PBEsol run on Ba₂SrSc₄O₉ (R3̄m, rhombohedral) (remark: doubtful) finished: electron effective mass = 0.65 electron masses
WC run on Cs₂HgGeSe₄ (I4̄2m, tetragonal) finished: electron effective mass = 0.48 electron masses
r2SCAN+D3(BJ) run on W₂Mo₂SeS₇ (P1, triclinic) (remark: doubtful) finished: electron effective mass = 0.75 electron masses
LDA run on AgAuICl (Cm, monoclinic) finished: electron effective mass = 0.42 electron masses
PBEsol run on Rb₂MgSiTe₄ (I4̄2m, tetragonal) finished: electron effective mass = 0.39 electron masses
GAM run on RbPN₂ (Fd3̄m, cubic) finished: electron effective mass = 0.44 electron masses
LDA run on MgGe₂S₂Se (Immm, orthorhombic) (remark: doubtful) finished: electron effective mass = 0.17 electron masses
BLYP run on Sr₆Bi₃I₂Br (C2/m, monoclinic) finished: electron effective mass = 0.16 electron masses
r2SCAN+SOC run on Tl₃VSe₃S (R3m, rhombohedral) (remark: doubtful) finished: electron effective mass = 1.39 electron masses
PBEsol run on HfGeO₄ (I4̄m2, tetragonal) finished: electron effective mass = 0.50 electron masses
PBEsol+D3(BJ) run on Au₂SbAsS₄ (P1, triclinic) finished: electron effective mass = 0.39 electron masses
r2SCAN run on Sc₂ZnGeO₆ (R3, rhombohedral) finished: electron effective mass = 0.51 electron masses
mBJ run on Hf₂PbGeO₈ (Cmm2, orthorhombic) finished: electron effective mass = 0.49 electron masses
LDA run on ordered Cs₀.₅Rb₁.₅Se (P4̄m2, tetragonal) finished: electron effective mass = 0.32 electron masses
r2SCAN run on BaSb₂As₂O₁₁ (R3̄m, rhombohedral) finished: electron effective mass = 0.37 electron masses
PBEsol run on Sr₂Ag₂S₂Se (C2/m, monoclinic) finished: electron effective mass = 0.23 electron masses
optB88-vdW run on BeZn₂SeTeS (Cm, monoclinic) finished: electron effective mass = 0.15 electron masses
AM05 run on Al₇P₂As₂Sb₃ (I4̄m2, tetragonal) finished: electron effective mass = 0.19 electron masses
HSE06 run on LuInC3N6 (R3) finished: electron effective mass = 0.73 electron masses
LDA run on RbK₃Tl₂I₆ (C2, monoclinic) (remark: doubtful) finished: electron effective mass = 0.36 electron masses
HSE06 run on NaLi₂F₃ (I4/mmm, tetragonal) finished: electron effective mass = 0.64 electron masses
PBEsol run on Rb₂TlSbO₄ (Imm2, orthorhombic) finished: electron effective mass = 0.73 electron masses
WC run on Pb₂SnCdSe₄ (Pm, monoclinic) finished: electron effective mass = 0.43 electron masses
r2SCAN+D3(BJ) run on RbNa₂SbO₄ (I4̄2m, tetragonal) finished: electron effective mass = 0.46 electron masses